Simulation summary

Zn3/H-Si(111), with one H on every top Si atom, most stable structure located, not reacted with the substrate by rev-vdW-DF2 (remark: the same calculation in r2SCAN+rVV10 missed its lab check) -> per-atom dissociation energy of the supported cluster into isolated adatoms 0.09 eV, dissociation energy for loss of one atom as an isolated adatom 0.23 eV, formation energy per atom with respect to bulk metal 0.91 eV, energy released per atom on forming the adsorbed cluster from free gas-phase atoms (positive if exothermic) 0.20 eV
Ir_3 cluster on α-Al2O3(0001) hydroxylated with 15.3 bridging OH per nm², most stable structure located, not reacted with the substrate by rev-vdW-DF2 (remark: the same calculation in r2SCAN+rVV10 missed its lab check) -> per-atom dissociation energy of the supported cluster into isolated adatoms 2.23 eV, dissociation energy for loss of one atom as an isolated adatom 3.28 eV, formation energy per atom with respect to bulk metal 3.90 eV, energy released per atom on forming the adsorbed cluster from free gas-phase atoms (positive if exothermic) 3.81 eV
supported Au cluster of 2 atoms on α-SiO2(101) (cristobalite) with 4.9 single SiOH/nm², most stable structure located, not reacted with the substrate by DFT (PBEsol) (remark: the same calculation in r2SCAN+rVV10 missed its lab check) -> per-atom dissociation energy of the supported cluster into isolated adatoms 1.46 eV, dissociation energy for loss of one atom as an isolated adatom 2.93 eV, formation energy per atom with respect to bulk metal 1.82 eV, energy released per atom on forming the adsorbed cluster from free gas-phase atoms (positive if exothermic) 1.91 eV
a 5-atom Rh cluster on TiN(111), with a full layer of O in the places of the next N, and H on one O in three, lowest form found, unreacted with the surface by RPBE (remark: the same calculation in r2SCAN+rVV10 missed its lab check; a larger cell may hold a lower, longer shape; rests on an intact structure that is metastable against reacting with the surface; the program warned about an electronic state; a cluster changed between flat and heaped in this method; its magnetic state differs between methods; an idealized termination; the flat form isn't level) -> per-atom dissociation energy of the supported cluster into isolated adatoms 1.75 eV, dissociation energy for loss of one atom as an isolated adatom 3.29 eV, formation energy per atom with respect to bulk metal 2.14 eV, energy released per atom on forming the adsorbed cluster from free gas-phase atoms (positive if exothermic) 2.85 eV, fragmentation energy into adsorbed clusters of 3 and 2 atoms 4.03 eV
a 5-atom Ag cluster on a free monolayer of MoS2, with one top S in 16 missing, lowest form found, unreacted with the surface by DFT (PBEsol) (remark: the same calculation in r2SCAN+rVV10 missed its lab check; each separated part has a vacancy of its own) -> per-atom dissociation energy of the supported cluster into isolated adatoms -0.49 eV, dissociation energy for loss of one atom as an isolated adatom -0.62 eV, fragmentation energy into adsorbed clusters of 3 and 2 atoms 0.21 eV
a 5-atom Rh cluster on Ru(0001), lowest form found, unreacted with the surface by r2SCAN+rVV10 (remark: this method missed its lab check; the program warned about an electronic state) -> per-atom dissociation energy of the supported cluster into isolated adatoms 0.43 eV, formation energy per atom with respect to bulk metal 0.45 eV, energy released per atom on forming the adsorbed cluster from free gas-phase atoms (positive if exothermic) 5.34 eV, fragmentation energy into adsorbed clusters of 3 and 2 atoms 0.99 eV
Al6 cluster on Mo(110), most stable structure located, not reacted with the substrate by r2SCAN+rVV10 (remark: this method missed its lab check) -> per-atom dissociation energy of the supported cluster into isolated adatoms 0.34 eV, dissociation energy for loss of one atom as an isolated adatom 0.44 eV, formation energy per atom with respect to bulk metal -0.81 eV, energy released per atom on forming the adsorbed cluster from free gas-phase atoms (positive if exothermic) 4.55 eV, fragmentation energy into adsorbed clusters of 4 and 2 atoms 0.41 eV, fragmentation energy into adsorbed clusters of 3 and 3 atoms 0.59 eV
4-atom Pd cluster on bare β-Mo2N(001), most stable structure located, not reacted with the substrate by DFT (PBEsol) (remark: the same calculation in r2SCAN+rVV10 missed its lab check) -> per-atom dissociation energy of the supported cluster into isolated adatoms -0.06 eV, dissociation energy for loss of one atom as an isolated adatom 0.32 eV, formation energy per atom with respect to bulk metal 0.04 eV, energy released per atom on forming the adsorbed cluster from free gas-phase atoms (positive if exothermic) 4.40 eV